compound, space group, system, functional, remark, result
AlN(0001) with 3/4 ML NH2 and 1/4 ML NH3 on the top-layer Al atoms, -, "reaction N-H* + MoCp2H2 → N-MoH2(C5H5)* + CpH (MoCp2H2 = bis(cyclopentadienyl)dihydridomolybdenum), 1.00 nm² supercell", HSE06-D3(BJ)//r2SCAN+rVV10, not checked against measurements; other bonds change too; the polar slab has an unscreened field, reaction energy (from the separated reactants to the separated products) 0.91 eV
Rh, "Fm-3m, no. 225", "impurity-diffusion jump of one germanium atom into a neighboring rhodium vacancy, hop length 2.69 Å, hop vector (0, 0.5, 0.5) in units of the lattice vectors a, b, c", PBEsol, not checked against measurements, energy barrier 0.50 eV
otherwise H-terminated Si(110), -, "reaction SiH4(g) → SiH3* + H* (dissociative adsorption) at two bonded surface atoms (bare Ge and bare Ge), 1.25 nm² surface cell", HSE06-D3(BJ)//r2SCAN+rVV10 with a CCSD(T) cluster correction, not checked against measurements, adsorption energy before reaction (negative if bound) -0.33 eV; reaction energy (from the separated reactants to the product) -1.82 eV
"Mo-terminated A15 Mo3Si(110) with a flat, clean surface", -, "cut with its top layer 0.86 Å above the next (Mo) layer, termination variant 1, primitive surface cell", r2SCAN, not checked against measurements, fraction of electrons reflected into another band 0.37
one molecule of CO on a suspended monolayer h-BN membrane lacking one nitrogen atom and the three atoms bonded to it (all 6 pore-rim atoms replaced by oxygen), -, -, rev-vdW-DF2 on r2SCAN+rVV10 geometries, r2SCAN+rVV10 missed its lab check on the few such cases measured, "adsorption energy (in its physisorption well, negative if bound) -0.156 eV"
a free-standing (112) film of 6 cation layers cut from anatase (I41/amd) TiO2, -, with 1 NH3 taken up on each face per 29 Å² cell, one-shot HSE06 on r2SCAN+rVV10 orbitals and geometries, not checked against measurements; sensitive to the arrangement of H; the k-mesh can miss a band edge, ionisation energy (mean of both faces) 6.95 eV
the gas-phase ligand exchange MoCl5 + BH3 → MoHCl4 + BH2Cl, -, -, transition-state theory with Eckart tunneling on PW6B95-D3(BJ)//ωB97X-D3(BJ), "not checked against measurements; in ωB97M-V at 300 °C it's limited by collisions, so only an upper bound; overstated, as the saddle lies below the reactants", "log10 of the rate constant in cm³ molecule⁻¹ s⁻¹ (100 °C, high-pressure limit) -9.2; log10 of the rate constant in cm³ molecule⁻¹ s⁻¹ (200 °C, high-pressure limit) -9.2; log10 of the rate constant in cm³ molecule⁻¹ s⁻¹ (300 °C, high-pressure limit) -9.5; log10 of the rate constant in cm³ molecule⁻¹ s⁻¹ (400 °C, high-pressure limit) -9.8"
gas-phase reaction Pt(CH2CHCH2)2 → PtH(CH2CHCH2) + CH2CCH2, -, -, PBE0-D3(BJ), "a bond opens before this saddle, over an unknown barrier", magnitude of the transition state's imaginary frequency 443 cm-1; C-H distance in the transition state (breaking bond) 1.50 Å; Pt-C distance in the transition state (breaking bond) 3.276 Å; Pt-H distance in the transition state (forming bond) 1.621 Å
"TaCl5 on hydroxylated m-HfO2(-111) (2.3 terminal OH, 2.3 bridging OH, 2.3 H2O per nm²)", -, associative (non-dissociative) adsorption at 0.76 nm⁻², r2SCAN+rVV10, a bond of the surface opens, deformation energy of the surface 3.39 eV; deformation energy of the adsorbate 1.90 eV; interaction energy of the deformed adsorbate and surface -7.91 eV; nonlocal dispersion term of the adsorption energy -0.71 eV; zero-point energy change on adsorption 0.02 eV; highest harmonic wavenumber of the adsorbate 371 cm-1
coherently strained Mo on Ru(0001), -, 1 ML, r2SCAN+rVV10, -, work function 5.18 eV; shortest distance from the first layer to substrate Ru 2.65 Å; Bader charge per atom of the first layer 0.20 e; magnitude of the top layer's Hirshfeld spin moment per atom 0.00 μB; top layer's d-band centre relative to the Fermi level -0.01 eV
Au(111) with its terrace covered by 3.4 F per nm², -, "etch step *AuF2 + *F → AuF3(g) (the Au is an adatom, and takes F from the terrace), 1.16 nm² surface cell", RPBE//r2SCAN+rVV10, not checked against measurements; a higher saddle may lie on the way, "activation barrier 0.71 eV; reverse barrier (from the adsorbed products) 0.33 eV; overall barrier (largest rise from any state to a later one, desorption included) 1.69 eV"
wurtzite AlN with Ca on 25% of the cation sites and Ta on 12.5% of the cation sites, -, "stress-free, one quasi-random Al30Ca12Ta6N48 cell, single domain", r2SCAN+rVV10, not checked against measurements, "piezoelectric constant e33 2.19 C/m²; piezoelectric constant e31 -0.42 C/m²; piezoelectric constant e15 -0.30 C/m²; piezoelectric constant e31,f of a clamped film -1.92 C/m²"